First-principles data

According to HSE, interstitial tungsten in ordered Hf₀.₅Zr₀.₅O₂ [P2₁, monoclinic] (an ordered alloy) (remark: this charge state isn't settled) has a distance from the W atom to its nearest neighbour, O (charge +6) of 1.81 Å, a distance from the W atom to its nearest neighbour, O (charge +5) of 1.85 Å, a distance from the W atom to its nearest neighbour, O (charge +4) of 1.92 Å, a distance from the W atom to its nearest neighbour, O (charge +2) of 2.03 Å, a distance from the W atom to its nearest neighbour, O (charge +1) of 2.07 Å and a distance from the W atom to its nearest neighbour, O (charge 0) of 2.07 Å. According to DD-RSH-CAM, W on Ti's site in cubic SrTiO3 [Pm-3m] has a distance from the W atom to its nearest neighbour, O (charge +2) of 1.90 Å, a displacement of the W atom from the lattice site (charge +2) of 0.00 Å, a distance from the W atom to its nearest neighbour, O (charge +1) of 1.89 Å, a displacement of the W atom from the lattice site (charge +1) of 0.00 Å, a distance from the W atom to its nearest neighbour, O (charge 0) of 1.97 Å and a displacement of the W atom from the lattice site (charge 0) of 0.00 Å.